Calculated properties

At the BLYP level, a (010)-cut slab of InPt5 (thickness ≈ 12 Å) shows a work function of 4.98 eV.